{"compound": "tetragonal PtMoTa2", "space_group": "P4/mmm, tetragonal", "method": "r2SCAN", "cell volume per atom [Å³ per atom]": 16.6}